Computed values

beta-silver metavanadate (C2/m) by r²SCAN → electron effective mass m<sub>e</sub>* along the b direction 2.0 m₀, m<sub>e</sub>* (9° from [100]) 2.1 m₀, effective mass of electrons at an angle of 9° to the normal of the ab plane 21 m₀